First-principles data

## In diffusion along the fcc Cu Σ3[11̄0](111) STGB
PBEsol results
remark: the same calculation in r2SCAN missed its lab check
activation energy Q for diffusion parallel to [11̄0], incl. any defect formation: 1.77 eV
activation energy Q for diffusion parallel to [112̄], incl. any defect formation: 1.77 eV
minimum activation energy over directions, referenced to bulk diffusion: -0.02 eV
ΔQ + E_seg for the direction of lowest activation energy, with ΔQ = Qgb − Q_bulk: -0.02 eV

## F diffusion along the coincidence interface of Rh(111) with N-terminated wurtzite AlN(000-1), surface cell ratio 4:3, misorientation 30°, ε1 = -0.1% and ε2 = -0.1% in AlN
PBEsol results
remark: the same calculation in r2SCAN missed its lab check; an idealized interface
activation energy Q for diffusion parallel to [1̄01], incl. any defect formation: 1.75 eV
activation energy Q for diffusion parallel to [12̄1], incl. any defect formation: 1.75 eV
minimum activation energy over directions, referenced to bulk diffusion: -0.72 eV
ΔQ + E_seg for the direction of lowest activation energy, with ΔQ = Qgb − Q_bulk: -2.60 eV

## C hopping along the coincidence-site interface of Ir(111) with Si-terminated cubic 3C-SiC(111), surface cell ratio 4:3, misorientation 30°, ε1 = 1.9% and ε2 = 1.9% in SiC
RPBE results
remark: the same calculation in r2SCAN missed its lab check; an idealized interface
activation energy Q for diffusion parallel to [1̄01], incl. any defect formation: 1.22 eV
activation energy Q for diffusion parallel to [12̄1], incl. any defect formation: 1.22 eV
minimum activation energy over directions, referenced to bulk diffusion: -0.26 eV
ΔQ + E_seg for the direction of lowest activation energy, with ΔQ = Qgb − Q_bulk: -1.02 eV

## diffusion of Li along the Σ11 (113)[11̄0] symmetric tilt GB in fcc Rh
r2SCAN results
remark: this method missed its lab check
activation energy Q for diffusion parallel to [11̄0], incl. any defect formation: 2.36 eV
activation energy Q for diffusion parallel to [332̄], incl. any defect formation: 3.09 eV
minimum activation energy over directions, referenced to bulk diffusion: -1.10 eV
ΔQ + E_seg for the direction of lowest activation energy, with ΔQ = Qgb − Q_bulk: -1.24 eV

## N diffusion along the coincidence interface of Ru(0001) with N-terminated wurtzite AlN(000-1), matched at 4:3 surface cells, rotated by 30°, AlN strained by 0.5% and 0.5%
RPBE results
remark: the same calculation in r2SCAN missed its lab check; an idealized interface
activation energy Q for diffusion parallel to [21̄1̄0], incl. any defect formation: 1.14 eV
activation energy Q for diffusion parallel to [011̄0], incl. any defect formation: 1.14 eV
minimum activation energy over directions, referenced to bulk diffusion: 0.27 eV
ΔQ + E_seg for the direction of lowest activation energy, with ΔQ = Qgb − Q_bulk: -0.35 eV

## H diffusion in Ir (bulk)
r2SCAN results
remark: this method missed its lab check
activation energy of diffusion, Ea, with any defect formation energy included: 0.30 eV

## O diffusing along the Al(111)/TiN(111) CSL interface (Ti termination), surface cell ratio 13:12, misorientation 16.1°, ε1 = -1.7% and ε2 = -1.7% in TiN
PBEsol results
remark: the same calculation in r2SCAN missed its lab check; an idealized interface
activation energy Q for diffusion parallel to [1̄01], incl. any defect formation: 0.95 eV
activation energy Q for diffusion parallel to [12̄1], incl. any defect formation: 0.95 eV
minimum activation energy over directions, referenced to bulk diffusion: -0.09 eV
ΔQ + E_seg for the direction of lowest activation energy, with ΔQ = Qgb − Q_bulk: -0.52 eV

## Si interface diffusion at the Mo(110) ∥ β-Si₃N₄(0001) CSL interface, surface cell ratio 15:2, misorientation 19.5°, ε1 = 3.6% and ε2 = 1.5% in Si₃N₄
PBEsol results
remark: the same calculation in r2SCAN missed its lab check; an idealized interface
activation energy Q for diffusion parallel to [1̄11], incl. any defect formation: 3.68 eV
activation energy Q for diffusion parallel to [11̄2], incl. any defect formation: 3.68 eV
minimum activation energy over directions, referenced to bulk diffusion: -0.39 eV
ΔQ + E_seg for the direction of lowest activation energy, with ΔQ = Qgb − Q_bulk: -0.93 eV

## C diffusion in Ru (bulk)
r2SCAN results
remark: this method missed its lab check
activation energy of diffusion, Ea, with any defect formation energy included: 1.46 eV

## O diffusion along the Σ3 (111)[1-10] symmetric tilt grain boundary in bcc Mo
PBEsol results
remark: the same calculation in r2SCAN missed its lab check
activation energy Q for diffusion parallel to [11̄0], incl. any defect formation: 1.64 eV
activation energy Q for diffusion parallel to [112̄], incl. any defect formation: 1.64 eV

## diffusion of Zr along the Σ11 (113)[11̄0] symmetric tilt GB in fcc Al
PBEsol results
remark: the same calculation in r2SCAN missed its lab check
activation energy Q for diffusion parallel to [11̄0], incl. any defect formation: 1.55 eV
activation energy Q for diffusion parallel to [332̄], incl. any defect formation: 2.08 eV
minimum activation energy over directions, referenced to bulk diffusion: -0.40 eV
ΔQ + E_seg for the direction of lowest activation energy, with ΔQ = Qgb − Q_bulk: -0.74 eV

## Si self-diffusion in bulk diamond-cubic Si, charge 0
HSE06 results
remark: not checked against measurements; not relaxed in its magnetic state
activation energy of diffusion, Ea, with any defect formation energy included: 4.50 eV

## W self-diffusion along the coincidence interface of W(110) with Al-terminated α-Al2O3(0001), surface cell ratio 11:4, misorientation 7.1°, ε1 = 3% and ε2 = -3.4% in Al₂O₃
RPBE results
remark: the same calculation in r2SCAN missed its lab check; an idealized interface; metastable, as the host can rebuild around the defect; the cell's two interfaces act on each other across the thin layer
activation energy Q for diffusion parallel to [1̄11], incl. any defect formation: 2.64 eV
activation energy Q for diffusion parallel to [11̄2], incl. any defect formation: 2.64 eV